Simulation summary

Cs2TcBr4I2 [I4/mmm] by PBEsol (remark: doubtful: a missing or small moment may come from starting with too little spin, or none) → DOS within ~0.4 eV of EF 0.853 states/eV per atom
ringwoodite (Mg2SiO4), O-site Br, 1 in every 32 substituted by HSE06 → theoretical maximum gap around the Fermi energy 3.030 eV, theoretical HOMO-LUMO gap 2.367 eV, total spin moment ms of the cell 1 μ_B, maximum spin magnetic moment on a single atom 0.121 μ_B; vs experimental value: undoped Mg2SiO4 (forsterite, Pnma): band gap = 8.7 eV (300 K, normal-incidence specular reflectance)
LaZn2GaGe(010) surface [No. 44], 8.6 Å slab by PBEsol → surface energy γ 1.03 J/m2
Ca2AlTaO6 [No. 14], O-site S (site 1 of 3), 1 in every 24 substituted by RS-DDH → theoretical maximum gap around the Fermi energy 5.643 eV, theoretical HOMO-LUMO gap 5.643 eV
MgHgZn2Se2S2 [No. 8] by r2SCAN → hole effective mass (harmonic mean over directions) 0.503 m_e, GH 22.03 GPa, modulus of elasticity (Hill average) 58.92 GPa, alloy formation enthalpy from the Cm parent compounds MgHgZn2Se4 and MgHgZn2S4 0.352 meV atom⁻¹, Voigt-Reuss-Hill Poisson ratio ν_VRH 0.337, polycrystalline longitudinal elastic wave velocity vl 4.190 km s⁻¹
KNaLiLaI6 [No. 146] by optPBE-vdW → E_f -1.72 eV atom⁻¹
GaAl4P2Sb3 [Cm] by SevenNet-l3i5 (machine-learned potential) → softest optical mode frequency at q = 0 (negative if unstable) 60.06 cm-1
Cu4O3 [No. 141], Cu-site Cd (4-fold site), 1 in every 16 substituted by PBEsol → DOS within ~0.4 eV of EF 0.344 states/eV per atom, spin polarization P close to the Fermi level -4.05 %, total spin moment ms of the cell 2.302 μ_B, maximum spin magnetic moment on a single atom 0.404 μ_B
rock-salt PbTe [Fm-3m], (110) surface, 13.7 Å film by r²SCAN+rVV10 (remark: doubtful: it includes the strain energy of another functional's geometry) → surface energy γ 0.43 J/m2
ScCo [Pm-3m], (110) surface, 10.9 Å film by HSE06 → maximum spin magnetic moment on a single atom 1.642 μ_B
SrSiO3 [Pm-3m], Sc substituting for Sr, 1 in 8 by r2SCAN (remark: doubtful: the moment doesn't fit the electron count, so bands are partly filled on this k-mesh) → total spin moment ms of the cell 0.798 μ_B, maximum spin magnetic moment on a single atom 0.663 μ_B
Sr4Ni4Sn2Si5Ge [No. 8] by HSEsol → theoretical band gap 0.00 eV
hexagonal YInO3 [No. 185], In-site Ni, 1 in every 6 substituted by r²SCAN+rVV10 → substitution energy E_sub 2.92 eV
MnIn2S2Se2 [Cm], Fe substituting for Mn, 1 in 4 by PBEsol+DMFT → maximum dynamically screened moment of a d shell in the paramagnetic state 4.360 μ_B, largest instantaneous d-shell magnetic moment 4.419 μ_B
ZrNiAuAl [No. 187], neutral Zr vacancy (8-fold site), relative to the pure elements, supercell of 32 atoms by PBEsol → defect formation energy 3.33 eV
MgPbBr4 [No. 10], Pb-site Sn, 1 in every 4 substituted by r²SCAN+D3(BJ) → theoretical maximum gap around the Fermi energy 2.991 eV, theoretical HOMO-LUMO gap 2.991 eV
Mg3Ga [No. 187] by r2SCAN (remark: doubtful) → DOS within ~0.4 eV of EF 0.402 states/eV per atom
RhNi3Si2 [Pmc21] by PBEsol → volume per atom 11.4 Å³/atom
CsBr3(11-20) surface [No. 166], 6.4 Å slab by HISS+SOC (remark: doubtful: it includes the strain energy of another functional's geometry) → surface energy γ 0.05 J/m2
Ti2TaGe6(001) surface [No. 21], 20.2 Å slab by r²SCAN+SOC → DOS within ~0.2 eV of EF 0.497 states/eV per atom
Hf3Rh2CuGaAl2(010) surface [No. 38], 18.5 Å slab by r2SCAN → nearest-neighbor distance averaged over all atoms 2.611 Å, film thickness (nucleus to nucleus) 16.98 Å, shortest interatomic distance 2.492 Å
Ni3InSnSe2 [R-3m], neutral Sn-on-Ni antisite, 28-atom cell, from the pure elements by AM05 (remark: doubtful: it includes the strain energy of another functional's geometry) → defect formation energy 1.96 eV
Sn2Si2Ge3 [No. 1], neutral Si vacancy (site 2 of 4), relative to the pure elements, supercell of 42 atoms by LDA (remark: doubtful: it includes the strain energy of another functional's geometry) → defect formation energy 1.35 eV
InBiTe2 [No. 160] by PBEsol → volume per atom 33.1 Å³/atom
Ti12Sn3Pb [No. 44] by PET-MAD-S 1.6 (machine-learned potential) → bulk modulus 103 GPa
Co2Zn2Ga(100) surface [No. 127], 11.8 Å slab by AM05 → WF 3.90 eV
Mg2ZnN2 [C2/m] by r²SCAN0 → theoretical maximum gap around the Fermi energy 2.643 eV, theoretical HOMO-LUMO gap 2.643 eV
TiAgAl2 [No. 119], neutral Ti vacancy, 36-atom host supercell by PBEsol → DOS within ~0.4 eV of EF 0.784 states/eV per atom
BaSrBi4O8 [Cm] by LDA → effective mass of electrons 0.45 m_e
Al5Si [No. 157], Si-site Ge, 1 in every 12 substituted by HSEsol → DOS within ~0.4 eV of EF 0.377 states/eV per atom
Y5CuGa4(101) surface [No. 123], 13.7 Å slab by HSE06 → WF 3.50 eV
ε-Ag3Sn [Pmmn], (100) surface, 4.8 Å film by r2SCAN → theoretical band gap 0.00 eV; vs experimental value: bulk Ag3Sn (Pmmn): band gap = 0 eV (a metal, no gap)